Calculated properties

AlC6Cs2MnN6 (space group Fm-3m); r2SCAN+rVV10; cell volume per atom 16 Å³ per atom
Ti5O3N4 (space group C2/m); PBEsol; mass per unit volume 4.59 g/cm^3; decomposition energy (negative if stable) 73 meV atom⁻¹; N(E_F) 0.15 per eV per atom
C2Li2ScY (space group P-4m2), temperature: 300; Boltzmann equation in the hybrid HSE06; HSE06 lattice thermal conductivity κ_lat at 300 K, averaged over x, y and z 21.6 W/mK; HSE06-BTE phonon thermal conductivity at 300 K, minimised over all directions 19.93 W/mK; ratio of maximum to minimum directional lattice thermal conductivity at 300 K from the Boltzmann transport equation with HSE06 1.12; mean relative phonon linewidth at 300 K (BTE, HSE06) 1.20 %; off-diagonal share of the lattice thermal conductivity at 300 K in an HSE06 BTE calculation 0.94 %
La2OSi2 (space group Pmmn); r2SCAN; net spin moment 0.0 μB per atom
Be4Ge4Hf3Lu (space group Fmm2); r2SCAN; cell volume per atom 15 Å³ per atom
B4N4Rb (space group P-6m2); r2SCAN, from the optical spectrum; conduction-electron plasma energy 2.43 eV
Mo3O10Rb2 (space group C2/c); r2SCAN; ΔH_f -2.2 eV/atom
Rh2Se4Zn (space group Fd-3m); HSE06; computed band gap 1.3 eV
Al2CN2W (space group P3m1); PBEsol; shear modulus μ 120 GPa; elastic modulus (E) 309 GPa
BiNa3Se3 (space group Pnma); r2SCAN+rVV10; ΔH_f -1.0 eV/atom
ReBO4 (space group I41/amd); r2SCAN; shear modulus μ 94 GPa; elastic modulus (E) 253 GPa
C3ScW2 (10-11) surface (space group P6_3/mmc); r2SCAN; surface formation energy 2.9 J m-2
ordered ScSe0.5S0.5 (space group P6_3/mmc); PBEsol; bulk modulus B_0 102 GPa
CdHfIn2N4 (space group I-42m); r2SCAN; net spin moment 0.0 μB per atom
Ir2TiZn (space group Fm-3m); r2SCAN, with independent particles; imaginary refractive index k of the film at 193 nm 2.39; refractive index n of the film at 193 nm 1.26; film thickness required to reach an optical density of 3 at 193 nm 46 nm
CuLiO2 (space group I4/m); r2SCAN+U; ΔH_f -1.2 eV/atom